Computed values

SevenNet-l3i5 (machine-learned potential) gives RbNaF2 [P4/mmm] a highest Gamma-point phonon wavenumber of the calculated cell of 262.2 cm⁻¹.
r2SCAN meta-GGA predicts that WTeMo2O12 [P4] has a highest Gamma-point phonon wavenumber of the calculated cell of 1071 cm⁻¹.
DFT (PBE) gives Au2AlGa3 [Pn-3m] a highest Gamma-point phonon wavenumber of the calculated cell of 222.6 cm⁻¹ and a formation energy referenced to the Fm-3m phases of AuGa2 and AuAl2 of 20.28 meV/atom.
PET-OMat-S+D3(BJ) (machine-learned potential) gives Zr3Si3N8 [C2] a highest Gamma-point phonon wavenumber of the calculated cell of 920.6 cm⁻¹.